DD-PBE0 on HSE06 geometries run on monoclinic ZrO2, oxygen-site chlorine next to an interstitial fluorine atom, charge -1, spin 1/2, on the O site with 3 Zr at a mean 2.09 Å, about C1 symmetry, nucleus: F with 3 Zr at 2.14 to 2.56 Å and 1 O at 2.29 Å, part of the defect, 3.37 Å from the atom with the most spin finished: isotropic ¹⁹F hyperfine coupling constant = 18.4 MHz, anisotropic ¹⁹F hyperfine constant b (A∥ = a + 2b) = 5.44 MHz, integrated spin magnetization in the atom's Voronoi volume = 0.009 electrons
r2SCAN on HSE06 geometries run on HfZrO4 (Pc), hafnium-site aluminum next to oxygen-site fluorine, polar orthorhombic phase, Hf and Zr in alternate (001) planes, charge +1, spin 1/2, on the O site with 2 Hf and 1 Zr at a mean 2.11 Å, about C1 symmetry, nucleus: F with 1 Hf at 2.08 Å and 1 Zr at 2.21 Å, part of the defect, 2.61 Å from the atom with the most spin (remark: a lower, rearranged state exists; in a test radical the isotropic part was over 25% off the all-electron value) finished: isotropic ¹⁹F hyperfine coupling constant = 1.38 MHz, anisotropic ¹⁹F hyperfine constant b (A∥ = a + 2b) = 13.7 MHz
PBEsol on HSE06 geometries run on θ-Al2O3 (C2/m), oxygen-site fluorine next to oxygen-site nitrogen, charge +1, spin 1/2, on the O site with 3 Al at a mean 1.83 Å and the O site with 3 Al at a mean 1.79 Å, about C1 symmetry, nucleus: F with 2 Al at 1.80 to 2.09 Å, part of the defect, 2.79 Å from the atom with the most spin (remark: in a test radical the isotropic part was over 25% off the all-electron value) finished: isotropic ¹⁹F hyperfine coupling constant = 3.73 MHz, anisotropic ¹⁹F hyperfine constant b (A∥ = a + 2b) = 7.84 MHz